Compound  System  Method  Remark  Result
elementary step NH3* → NH2* + H* over Ru(10-15) in the presence of 1.8 adsorbed PhEt molecules per nm²  1.69 nm² cell, PhEt: ethylbenzene  rev-vdW-DF2  this method missed its lab check on clean surfaces' barriers  forward barrier Ea,fwd, referenced to the adsorbed reactant 1.05 eV; ETS − E(separately adsorbed products) 1.80 eV
SiH3N(CH3)2* → SiH2N(CH3)2* + H* on a RuSi(110) slab (CsCl type, Ru/Si-terminated) with a preadsorbed Cl coverage of 7.2 nm⁻²  simulation cell of 0.97 nm² in the surface plane  optB88-vdW//rev-vdW-DF2  the same calculation in rev-vdW-DF2 missed its lab check on clean surfaces' barriers; the surface itself rearranges; the layer rearranges into a higher form than its reference, and a lower one may exist; the barrier may be too high, as the path starts above the reactants' lowest state  forward barrier Ea,fwd, referenced to the adsorbed reactant 0.69 eV
reaction Mo(CH3NCH2)(N(CH3)2)* → Mo(N(CH3)2)* + CH3NCH2* on Si-terminated Mo5Si3(110)  -  r2SCAN+rVV10//rev-vdW-DF2  the same calculation in rev-vdW-DF2 missed its lab check  forward barrier Ea,fwd, referenced to the adsorbed reactant 1.04 eV
bond-breaking step MoO2I2* → MoO2I* + I* on aluminum-precovered molybdenum (110), 14.3 Al nm⁻²  simulation cell of 1.12 nm² in the surface plane  RPBE//rev-vdW-DF2  it may split as it lands  forward barrier Ea,fwd, referenced to the adsorbed reactant 0.25 eV